Compound & Symmetry & Method & Energy of formation [eV/atom] & experiment \\
\hline
WBSe2S & P3m1 & HSE06+D3 & -0.55 & - \\
Ba$_2$AgAs & Fm$\bar{3}$m, cubic & r²SCAN+rVV10 & -0.87 & - \\
Mo$_3$B$_4$ & Immm, orthorhombic & PBEsol & -0.49 & - \\
L12 CoNi$_3$ & Pm$\bar{3}$m, cubic & r2SCAN & 0.03 & - \\
HfSnCl$_6$ & R$\bar{3}$, rhombohedral & r²SCAN+rVV10 & -1.80 & - \\
LuZnF$_5$ & C2/c, monoclinic & PBE0 & -3.47 & - \\
NdScTe$_6$ & Pmmn, orthorhombic & r²SCAN+rVV10 & -0.99 & - \\
NaCaSnTaN$_4$ & R3m, rhombohedral & r²SCAN+rVV10 & -0.84 & - \\
KSbO3-type Bi$_3$Os$_3$O$_{11}$ & - & r2SCAN & -1.22 & - \\
Na$_2$CuTiO$_4$ & P$\bar{1}$, triclinic & r²SCAN+U & -2.17 & - \\
MgAl3 & P3m1 & r2SCAN & 0.04 & - \\
ScIr$_3$B & Pm$\bar{3}$m, cubic & r²SCAN+rVV10 & -0.68 & - \\
LiFeSi$_2$ & Fm$\bar{3}$m, cubic & r2SCAN & -0.09 & - \\
rocksalt LuTe & Fm$\bar{3}$m, cubic & PBEsol & -1.11 & - \\
NaAgCu$_2$O$_4$ & P$\bar{1}$, triclinic & r²SCAN+U & -0.80 & - \\
Cs$_2$LuGaO$_4$ & Cmc2$_1$, orthorhombic & r²SCANh & -2.38 & - \\
ZrNb2C3 & P-3m1 & r2SCAN & -0.76 & - \\
K2Si4O9 & C2/m & r2SCAN & -2.84 & K2Si4O9 (β): formation enthalpy -4330.4 kJ/mol (298 K) \\
YBi$_3$Ge$_3$Se$_9$S$_3$ & R3c, rhombohedral & r2SCAN & -0.58 & - \\
Hg$_3$Cd$_5$As$_4$Br$_4$ & P2/m, monoclinic & r²SCAN+rVV10 & -0.43 & - \\
SrC$_3$H & P$\bar{3}$m1, trigonal & r2SCAN & -0.27 & - \\
CdZnSbAs & P2$_1$2$_1$2$_1$, orthorhombic & r2SCAN & -0.09 & - \\
Tc3Ni & I4/mmm & r2SCAN & 0.02 & - \\
β-Ga$_2$O$_3$ & C2/m, monoclinic & HSE06+D3 & -2.02 & formation enthalpy -1089.1 kJ/mol (monoclinic, 298 K) \\
LaAgOS & P4/nmm, tetragonal & r2SCAN & -2.23 & - \\
Pd$_3$Pt$_2$In$_3$ & Cmmm, orthorhombic & r2SCAN & -0.56 & - \\
Cs3KSnO4 & P-1 & r2SCAN & -1.59 & - \\
GaSi2P & I-42d & r2SCAN & -0.07 & - \\
Cu$_5$Te$_4$ & P4mm, tetragonal & r2SCAN & -0.07 & - \\
TaO$_2$ & C2/m, monoclinic & r²SCAN+rVV10 & -2.81 & - \\
HfAsTe & Immm, orthorhombic & r2SCAN & -0.90 & - \\
CaBi$_6$S$_4$ & R$\bar{3}$m, rhombohedral & r2SCAN & -0.59 & - \\